First-principles data

| Formula | System | Theory | Remark | Initial-state O 1s core-level binding energy shift relative to the O average in the defect-free film [eV] | O 1s BE shift (initial state only, same atom, defective minus pristine) [eV] |
|---|---|---|---|---|---|
| Ga2O3 (amorphous) | O atom (of a hydroxyl; neighbours Ga at 1.88 Å (which has 4 O), Ga at 1.88 Å (5 O); H at 1.015 Å; 1.01 Å from the defect) at interstitial H (charge -1; as a hydroxyl; nearest metals Ga at 2.4 Å, Ga at 2.4 Å, Ga at 2.5 Å, Ga at 3.0 Å and Ga at 3.2 Å) | r2SCAN | not checked against measurements; a learned potential made the glass; metals trap two of the electrons; without the cell's charged background, about 0.2 eV higher per unit of positive charge; with the core hole its sign may differ | 0.94 | 1.10 |